First-principles data

PbBi2Se4 (space group R-3m) by r2SCAN+rVV10, without spin-orbit coupling, at 300 K -> electron density-of-states effective mass 0.24 m_0, hole density-of-states effective mass 0.37 m_0
dimorphite (As$_{4}$S$_{3}$) (space group Pnma, no. 62) by DFT (r2SCAN) -> electronic contribution to the dielectric constant from r2SCAN 5.57